First-principles data

Q: What does r2SCAN+rVV10 give for Pt_5 cluster adsorbed on a freestanding MoS2 monolayer with a top-side S vacancy concentration of 1/16 (lowest heaped or upright form)?
A: The min. d(Pt–Pt), intracluster is 2.53 angstrom, the shortest bond length to surface S is 2.21 angstrom, the net Bader charge of the cluster is -0.29 e, the net Hirshfeld spin moment of the cluster is 1.9 μB and the cluster–support adhesion energy, E_adh (gas-phase cluster fixed in the adsorbed geometry as reference, positive for binding) is 8.71 eV.

Task: estimate the scalar-relativistic PBE0 result for the isolated neutral Br–I diatomic system (lowest electronic state found, relative to the separate atoms) (remark: not checked against measurements).
Answer: interatomic potential at 2.2 Å -1.487 eV and interatomic potential at 2.4 Å -2.168 eV

Task: estimate the RPA@PBEsol//r2SCAN+rVV10 result for the reaction HF(g) → HF(surface, split or whole) on hydroxylated monoclinic HfO2(-111), with 2.3 terminal OH and 2.3 bridging OH per nm², after adsorbing 6.1 HF per nm² (1.31 nm² cell) (remark: not checked against measurements; a rebuilt layer, which a real surface needn't reach).
Answer: average ΔE of reaction over the coverage range from zero to the present coverage -1.46 eV

Task: estimate the r2SCAN+rVV10 result for a shorted capacitor of tetragonal (P4mm) BaTiO3 (001) between SrO-ended SrRuO3(001) electrodes (17 cation planes thick, ending in TiO2, cubic perovskite SrRuO3 strained to fit the film, abrupt single-domain model, with Zr in place of all the outermost cations at its top interface, polarized toward the top interface, planes counted from the interface that the polarization points away from) (remark: not checked against measurements).
Answer: cation ⟨q_Bader⟩ in cation layer 13 2.30 e, cation ⟨q_Bader⟩ in cation layer 14 1.56 e, cation ⟨q_Bader⟩ in cation layer 15 2.30 e, cation ⟨q_Bader⟩ in cation layer 16 1.56 e and cation ⟨q_Bader⟩ in cation layer 17 2.61 e

Task: estimate the rev-vdW-DF2//r2SCAN+rVV10 result for the reaction Ru(tmm)(CO)3 → Ru(tmm)(CO)2* + CO* (Ru(tmm)(CO)3 = tricarbonyl(trimethylenemethane)ruthenium) at a full inhibitor layer of ethanol (bound by EtOH → C2H5O* + ½ H2; 5.7 per nm²) on bare Ru(0001) slab (1.57 nm² cell) (remark: not checked against measurements; the inhibitors move aside, over an unknown barrier; the top may be a constrained point on the way into the layer).
Answer: apparent activation energy relative to the separated reactants 1.98 eV and ETS(inhibited) − ETS(uninhibited), each at its best site 5.31 eV

Task: estimate the rev-vdW-DF2 result for the reaction AlH3(N(CH3)3)* → AlH3* + N(CH3)3* on Al-terminated θ-CuAl2(001) precovered with 1.1 acac per nm² (1.83 nm² cell, acac: acetylacetonate) (remark: this method missed its lab check on clean surfaces' barriers; only an estimate, as no saddle converged; the clean surface's cell may differ in width).
Answer: change in apparent activation energy relative to the clean surface, both measured from the gas phase 0.27 eV

Task: estimate the PBEsol result for random substitution of carbon by chlorine in tungsten monocarbide (P-6m2) (5.9 per 100 lattice sites, or 12% of the C sites).
Answer: typical Cl–Cl NN distance 3.00 angstrom, typical interatomic distance from chlorine to the closest carbon atom 2.86 angstrom, typical interatomic distance from chlorine to the closest tungsten atom 2.30 angstrom, typical C–C NN distance 2.85 angstrom, typical interatomic distance from carbon to the closest tungsten atom 2.16 angstrom and typical W–W NN distance 2.81 angstrom

Task: estimate the ωB97M-V//ωB97X-D3(BJ) result for gaseous ZrCl⁻ (triplet, anion of: zirconium monochloride) (remark: the singlet is spin-contaminated, so the true gap is probably about twice this).
Answer: ΔE_elec(singlet − triplet) 0.30 eV

Task: estimate the r2SCAN result for tetragonal (P42/nmc) HfO2 with Ba on 3.12% of the cation sites and compensating vacancies on 1.56% of the O sites (clamped to the polar phase's (001) plane at -1% biaxial strain, in its own lowest orientation, one quasi-random Hf31BaO63 cell) (remark: not checked against measurements; the tetragonal cell is distorted, and is tetragonal only on average).
Answer: min(apc, bpc, cpc) 4.983 angstrom, second-longest pseudocubic lattice parameter 5.145 angstrom and largest pseudocubic lattice parameter 5.216 angstrom

Q: What does HSE06 on r2SCAN geometries give for an In atom (bonded to 5 O; to 6 O without the defect; 2.69 Å from the defect) at an O vacancy holding two H (charge +2; as one H on metal and a hydroxyl; the missing O was bonded to 2 In and 2 Ga; nearest metals Ga at 2.0 Å, In at 2.2 Å, Ga at 2.2 Å, In at 2.7 Å and Ga at 3.4 Å) in amorphous In-Ga oxide (In:Ga = 3:1) (remark: such values missed their lab check, which had only other elements; a learned potential made the glass; the sign means little, as η is near 1)?
A: The C_Q(¹¹⁵In) is 271 MHz.

Task: estimate the optB88-vdW//r2SCAN+rVV10 result for the reaction C5H7O2* + H* → Hacac at a full inhibitor layer of acetylacetone (enol) (bound by Hacac + OH* → C5H7O2* + H2O; 3.0 per nm²) on hydroxylated m-ZrO2(-111) with 4.5 bridging OH/nm² (1.33 nm² cell) (remark: r2SCAN+rVV10 missed its lab check on layers' densities and losses; a higher saddle may lie on the way; from a constrained structure, not a true saddle).
Answer: activation barrier 2.65 eV

Task: estimate the HISS result for interstitial H near the interface of Al2O3 on Al0.25Ga0.75N(0001) (4.6 Å into the Al0.25Ga0.75N from interface 1, the Ga face, (0001), of Al0.25Ga0.75N against Al2O3, bonded to 1 N at charge +1, bonded to 1 Al + 2 Ga at charge -1) (remark: one site in one model; its depth differs with its charge; the same calculation in HSE06 missed its lab check).
Answer: E(+1/-1) − EV, with EV of Al0.25Ga0.75N 3.43 eV

Task: estimate the RPBE//rev-vdW-DF2 result for the reaction Ta(N(CH3)2)3(NH2)* + H* → Ta(N(CH3)2)2(NH2)* + HN(CH3)2* on N-terminated ε-TaN(10-11).
Answer: transition-state energy relative to the separately adsorbed reactants 1.99 eV

Q: What does LDA on r2SCAN+rVV10 geometries give for a freestanding (010) film of orthorhombic TiO2 (brookite, space group Pbca) with a thickness of 3 cation layers (indexed on a 9.2 × 5.4 × 5.1 Å cell, bare) (remark: not checked against measurements)?
A: The γ_surf (mean of both faces) is 1.16 J m⁻² and the absolute value of the vacuum-level discontinuity across the film is 0.00 eV.

Task: estimate the CCSD(T)//ωB97X-D3(BJ) result for the unimolecular decomposition of ZrH2Cl2(g) to ZrH2Cl(g) and Cl(g) (remark: not checked against measurements; a structure keeps a stray imaginary mode).
Answer: bond dissociation energy (BDE) at 0 K 5.22 eV

Q: What does HSE06 (relaxed in HSE06) give for molecular O2 trapped interstitially in an amorphous In/Ga/Zn oxide, In:Ga:Zn = 3:1:1 (at a site beside a void where it rests at charge 0 as a triplet O2 molecule, with O bonded to no metal, and O bonded to no metal) (remark: a learned potential made the glass; not checked against measurements, and a related check on crystals missed; one site in one model)?
A: The charge-state transition level (0/−2) under the CBM is 0.43 eV, the charge-state transition level (0/−1) under the CBM is 0.72 eV and the charge-state transition level (−1/−2) under the CBM is 0.14 eV.